* aminated monoclinic HfO2(001) slab with 3.8 NH2 and 3.8 OH per nm², both in bridge sites, C atom (in C5H7O2; bonded to H and 2 C) of reacted acetylacetone (enol) (split into C5H7O2 (on Hf) and H (on N)), 0.95 nm⁻² coverage: r2SCAN+rVV10 (remark: the surface is metastable, as it has a lower form; other products may be lower) bond length C-H 1.08 Å, shortest bond length C-C 1.38 Å, longest bond length C-C 1.43 Å, height above the adsorbate-free surface's top heavy atom 2.1 Å
* unsupported 6-cation-layer Hf0.5Zr0.5O2 (100) slab cleaved from the centrosymmetric orthorhombic Pbcn phase, indices based on a 4.9 × 5.7 × 5.2 Å unit cell, layered Hf/Zr ordering, bare surfaces: r2SCAN+rVV10 (remark: not checked against measurements) mean bond length in cation layer 1 (counted from the surface, mean of both faces) 2.018 Å, mean bond length in cation layer 2 (counted from the surface, mean of both faces) 2.090 Å, mean bond length in cation layer 3 (counted from the surface, mean of both faces) 2.089 Å
* gas-phase DEA reaction CF3CH=CHF + e⁻ → CHFCHCF2 + F⁻, parent molecule: (E)-1,3,3,3-tetrafluoropropene: r2SCAN-D4//ωB97X-D3(BJ) (remark: not checked against measurements) thermochemical threshold energy at 0 K 1.44 eV
* tetragonal (P42/nmc) HfO2 with Ce on 12.5% of the cation sites, clamped to the polar phase's (111) plane at -2% biaxial strain, in its own lowest orientation, one quasi-random Hf28Ce4O64 cell: r2SCAN+rVV10 (remark: not checked against measurements; the tetragonal cell is distorted, and is tetragonal only on average) shortest edge of the pseudocubic cell 5.128 Å, middle edge of the pseudocubic cell 5.136 Å, longest edge of the pseudocubic cell 5.260 Å
* Ti,C-codoped wurtzite AlN with 8.33% of the cation sites occupied by Ti and 8.33% of the anion sites by C, no applied stress, one SQS realization with cell contents Al44Ti4C4N44, uniformly poled (one domain): r2SCAN (remark: not checked against measurements) elastic constant C11 384 GPa, elastic constant C12 142 GPa, elastic constant C13 115 GPa, elastic constant C33 331 GPa, elastic constant C44 118 GPa
* amorphous 3:1:2 indium-gallium-zinc oxide, O atom (bonded to 2 In and 2 Zn; 2.58 Å from the defect) at an O vacancy holding one H (charge -1; as H on metal; the missing O was bonded to 3 In and 1 Zn; nearest metals In at 1.7 Å, In at 2.1 Å, In at 2.5 Å, In at 2.7 Å and Zn at 3.7 Å): LAK on r2SCAN geometries (remark: such values missed their lab check; a learned potential made the glass; it may ionize in a larger cell; metals trap two of the electrons, and in HSE06 such forms are almost never as stable as charge +1) quadrupole coupling C_Q of ¹⁷O -0.87 MHz
* cubic aluminium (No. 225), F interstitial at the (1/2)⟨110⟩ dislocation of 60° character, slip vector 1/2⟨110⟩ on (111), line sense along ⟨110⟩, one defect per 8.5 Å of dislocation length: r2SCAN on PBEsol geometries (remark: this method missed its lab check) binding energy to the dislocation (positive if they attract) 0.70 eV
* polar orthorhombic (Pca21) ZrO2 with La on 6.25% of the cation sites and compensating vacancies on 1.56% of the O sites, (111) film at +2% biaxial strain, one quasi-random Zr30La2O63 cell, single domain, axis 1 the long one and 3 along the polarization as counted from fluorite: r2SCAN+rVV10 clamped-ion piezoelectric constant e33 0.58 C/m², internal-strain part of the piezoelectric constant e33 -2.32 C/m², clamped-ion elastic constant C33 394 GPa
* cubic indium monoarsenide (No. 216), S_As at the ISF on the (111) plane, defect charge of +1: PBEsol on rescaled r2SCAN geometries (VASP) (remark: not checked against measurements; uncertain by about 0.005 eV from the potential step across the fault) segregation energy (on the site nearest the fault plane, negative if bound, from the side of the polar fault on which the guest's energy is lower) -0.003 eV, segregation energy (on the lowest site near the fault, negative if bound, from the side of the polar fault on which the guest's energy is lower) -0.009 eV
* Si(001)/SiO2/Hf0.5Zr0.5O2 stack, Si atom (bonded to 4 O at 1.62 to 1.64 Å; 1.8 Å into the amorphous SiO2 from the Si/SiO2 interface at the channel's upper face) in a stack: PBEsol ΔSCF on HSE06 geometries (remark: atoms' shifts narrowly missed their lab check; one small model of the interface; the frozen core made Si's shifts 12% too large in test molecules; includes this model's interface dipole) core-level Si 2p binding-energy shift (relative to the mean line inside the Si) 3.41 eV, initial-state part of the Si 2p shift (relative to the mean line inside the Si) 1.54 eV, final-state (screening) part of the Si 2p shift (relative to the mean line inside the Si) 1.87 eV
* the aqueous half-reaction [VO2Cl(OH)]⁻ + H2O + e⁻ ⇌ [VOCl(OH)3]²⁻: PBE0-D3(BJ)/SMD//B3LYP-D4 with no outer waters and a literature proton hydration energy (remark: the same calculation in ωB97M-V/SMD missed its lab check; the method's mean absolute error on like measurements is 0.38 V) standard reduction potential vs SHE -0.37 V
* amorphous indium-gallium-tin oxide with a cation ratio of In:Ga:Sn = 4:1:1: HSE06 (remark: a learned potential made the glass; not checked against measurements) share of the highest filled state on In 4 %, share of the highest filled state on Ga 1 %, share of the highest filled state on Sn 0 %, share of the highest filled state on O 95 %
* Si adatom on the CrB-type ZrSi(111) surface with mixed Si/Zr termination, bulk-terminated, minimum-surface-energy termination: RPBE + transition-state theory with r2SCAN vibrations (remark: the same calculation in r2SCAN missed its lab check on pure metals' adatoms; the path runs obliquely to this direction) log10 of the defect's own diffusion coefficient in cm²/s at 300 °C (across [1-10]) -8.6, log10 of the surface mass-transport diffusivity δD in cm³/s at 100 °C (across [1-10], stoichiometric crystal) -25.0, log10 of the surface mass-transport diffusivity δD in cm³/s at 300 °C (across [1-10], stoichiometric crystal) -19.6, log10 of the surface mass-transport diffusivity δD in cm³/s at 400 °C (across [1-10], stoichiometric crystal) -18.1
* one Al atom on an ideal, vacancy-free hexagonal bilayer SiO2 film (free-standing): r2SCAN+rVV10 (remark: this method missed its lab check) binding energy (at its deepest site, against the free atom, positive if bound) 0.18 eV, energy relative to the free atom (at the transition state for passing through) 0.79 eV, energy relative to bulk Al (at its deepest site) 3.55 eV, energy relative to bulk Al (at the transition state for passing through) 4.52 eV
* L12 VIr3, single-crystalline, (001) top surface, in-plane current with I ⟂ [100], specularity parameter p = 0 at all surfaces: r2SCAN + a Boltzmann size-effect model (remark: not checked against measurements; its bulk resistivity comes from a calculation that missed its lab check) thin-film resistivity at 295 K (5 nm thick) 22.4 μΩ cm, thin-film resistivity at 295 K (10 nm thick) 16.7 μΩ cm, thin-film resistivity at 295 K (20 nm thick) 13.6 μΩ cm
* gas-phase reaction SnH3(SiH3) → SnH2 + SiH4: ωB97M(2)//PBE0-D3(BJ) (remark: not checked against measurements) reaction enthalpy at 298 K 100.0 kJ/mol
* cubic (zinc blende) GaN with 4.17% cation substitution by Be and 4.17% anion substitution by O, no applied stress, one SQS realization with cell contents Ga46Be2N46O2: r2SCAN+rVV10 (remark: the same calculation in HSE06 missed its lab check) computed band gap (counting any defect levels) 2.2 eV
* gas-phase reaction MgCp(NEtMe) → MgCp + NEtMe: a collision-limit estimate on r2SCAN-D4//PBE0-D3(BJ) (remark: not checked against measurements) log10 of an upper bound on the high-pressure rate constant in s⁻¹ (200 °C) -10.6, log10 of an upper bound on the high-pressure rate constant in s⁻¹ (300 °C) -5.6, log10 of an upper bound on the high-pressure rate constant in s⁻¹ (400 °C) -2.0
* F adlayer on the mixed Hf/N-terminated HfN(100) surface, in-plane cell area 1.03 nm²: r2SCAN+rVV10//rev-vdW-DF2 (remark: not checked against measurements; the program warned about an electronic state) mean formation energy per adsorbate (1.0 per nm², against F2(g)) -5.54 eV, mean formation energy per adsorbate (3.9 per nm², against F2(g)) -5.49 eV, mean formation energy per adsorbate (5.8 per nm², against F2(g)) -5.39 eV, mean formation energy per adsorbate (7.8 per nm², against F2(g)) -5.32 eV, mean formation energy per adsorbate (9.7 per nm², against F2(g)) -5.25 eV, mean formation energy per adsorbate (11.7 per nm², against F2(g)) -5.10 eV
* clean (-111) face of ZrO2 in the monoclinic phase, surface Zr atom (bonded to 7 O, and to O of the adsorbate; 1.5 Å below the adsorbate-free surface's top heavy atom) beside reacted H2O2 (split into HO2 (on Zr) and H (on O)), 0.75 nm⁻² coverage: PBEsol ΔSCF on r2SCAN+rVV10 geometries (remark: its lab check passed, but had no case like this; its calibration, in a metal, may not carry over; other products may be lower; less sure for a transition metal in a compound) core-level Zr 3d5/2 binding energy (from the vacuum level of the adsorbate-free surface, calibrated to one measured line) 186.54 eV
* amorphous SiC:H dielectric whose H atomic fraction is 42% (represented by Si40C44H60), reaction Si-Si + HCl → Si-Cl + H-Si of one molecule with one Si-Si bond, at a representative 2.4 Å Si–Si bond, attacked Si coordinated by 1 H, 1 C and 2 Si, leaving Si by 3 C and 1 Si at 89°, 111° and 119° to the bond: rev-vdW-DF2 on r2SCAN+rVV10 geometries (remark: barely checked against measurements; the glass is a bond-switching model; other bonds change too; probably about 0.2 eV too low, to judge by coupled cluster on molecules; the highest of 2 saddles) transition-state energy (relative to the free gas and the empty glass) 1.34 eV, activation barrier (from the molecule's lowest state beside the bond) 1.52 eV
* near-interface regular oxygen atom, a-Al2O3 on a-InGaZn4O7, 1.9 Å into the amorphous Al2O3 from interface 1, total charge +1, reaction: O-H → H on another O, sought towards the channel's middle: r2SCAN + transition-state theory with a kT/h prefactor (remark: one path at one site in one model; not checked against measurements) log10 of the zero-point-corrected forward rate per second (at 125 °C) -5.4, log10 of the zero-point-corrected forward rate per second (at 400 °C) 2.3
* gaseous MoF3(OH)2: ωB97M-V//PBE0-D3(BJ) ground-state spin multiplicity 2
* the reaction CH3N* → CH2N* + H* on Si-terminated HfSi(210) (axes b < c < a): r2SCAN+rVV10//rev-vdW-DF2 (remark: not checked against measurements) reaction energy (each species adsorbed separately) 0.62 eV